Calculated properties

* cubic SnZrSrBaO6 (F-43m): PBE0@PBE computed bandgap energy 6.81 eV